Q: What does HSE06 give for a S_Sb center (next to 4 Ga) in Ga₃Al₂P₃Sb₂ (space group No. 160) (1 in every 8 substituted) (remark: doubtful: it includes the strain energy of another functional's geometry)?
A: The energy of substitution is -0.1 eV.

Task: estimate the PBEsol result for Fe substituting for Ir (site 1 of 2) in Sc2Ir3Rh3B4 (space group P2/m) (1 in 6).
Answer: energy of substitution 0.2 eV

Q: What does HSE06 give for a Cd_Ag center (next to 8 Ag and 4 Au) in AuAg₂ (space group No. 70) (1 in every 16 substituted)?
A: The energy of substitution is -0.4 eV.

Q: What does r²SCAN give for an Au_Zn center (site 2 of 3) in BaZn₅ (space group No. 63) (1 in every 20 substituted)?
A: The energy of substitution is -0.5 eV.

Task: estimate the SevenNet-0 (machine-learned potential) result for a Zn_Al center in La₅Pd₂Al (space group No. 69) (1 in every 4 substituted).
Answer: energy of substitution 0.3 eV

Q: What does LAK give for a substitutional vanadium impurity at the niobium site (16-fold site) in Be₃Nb (space group No. 166) (1 in every 12 substituted) (remark: doubtful: it includes the strain energy of another functional's geometry)?
A: The energy of substitution is 0.1 eV.

Q: What does r2SCAN+D4+SOC give for an Al_Hg center in KHgC₂N₂I (space group No. 63) (1 in every 6 substituted) (remark: doubtful: it includes the strain energy of another functional's geometry)?
A: The energy of substitution is 0.0 eV.

Task: estimate the PET-OMat-S (machine-learned potential) result for a Ga_Ge center in BaSrPtGe (space group No. 160) (1 in every 7 substituted).
Answer: energy of substitution 0.1 eV

Task: estimate the LDA result for a Pb_Ge center (site 1 of 5) in Sn₅Ge₅Si₂ (space group No. 156) (1 in every 15 substituted).
Answer: energy of substitution 0.5 eV

Task: estimate the PBEsol result for Zr substituting for Y in YHOS (space group P21/m) (1 in 8).
Answer: energy of substitution 2.2 eV

Q: What does rVV10 give for Ta substituting for Mn in Ge2MnSe4 (space group R-3m) (1 in 4)?
A: The energy of substitution is -0.5 eV.

Q: What does PET-OMAD-S (machine-learned potential) give for a Zr_Y center in YScPt (space group No. 157) (1 in every 9 substituted)?
A: The energy of substitution is 0.5 eV.

Task: estimate the SevenNet-0 (machine-learned potential) result for a Cr_Mo center (next to 4 S and 2 Se) in Ta₂Mo₃S₅Se₅ (space group No. 1) (1 in every 6 substituted) (remark: doubtful: it includes the strain energy of another functional's geometry).
Answer: energy of substitution 1.1 eV

Task: estimate the HSE06 result for a Se_Br center in KHBr₂ (space group No. 140) (1 in every 16 substituted).
Answer: energy of substitution 2.2 eV

Task: estimate the r2SCAN+rVV10 result for a Li_Zn center (4-fold site) in Sr₂Zn₃InAl₄ (space group No. 21) (1 in every 9 substituted) (remark: doubtful: it includes the strain energy of another functional's geometry).
Answer: energy of substitution -0.1 eV

Task: estimate the HSE06+D3(BJ) result for a Se_S center (site 2 of 3) in Ga₈Te₅S₃ (space group No. 156) (1 in every 9 substituted).
Answer: energy of substitution 0.1 eV